We ran r²SCAN on the (011) surface of Ca3Al2N4 (P212121) and found that its surface energy per unit area is 1.33 J m⁻².
We ran r²SCAN on wurtzite-derived Zn2SbN3 (Cmc21) and found that its average volume per atom is 12.9 Å3/atom.
We ran r2SCAN+rVV10 on MgTeY2 (Cmcm, orthorhombic) and found that its bulk modulus is 55 GPa.
When BaInNbO6Sr (F-43m, cubic) is calculated with HSE06 with spin-orbit coupling where it matters, over all directions, the conduction-band effective mass is 2.69 m_e.
When the (10-10) surface of Ni25Si9 (P-3) (no spin) is calculated with r²SCAN, the surface energy per unit area is 2.16 J m⁻².
When yttrium oxyorthosilicate (C2/c, monoclinic) is calculated with DD-RSH-CAM with spin-orbit coupling, the calculated Eg is 8.14 eV.
When SiTe (R3m) is calculated with vdW-DF3-opt2, the theoretical density is 5.17 g/cm^3 and the energy relative to competing phases is 179 meV per atom.
We ran r2SCAN+rVV10 on N_i in In2SSe2 (I41md, tetragonal) and found that its Eb of one added N atom is -2.24 eV, its lattice volume expansion due to a single nitrogen interstitial is -6.8 Å3 and its ΔM_tot of the cell on adding one N atom is 1 μB.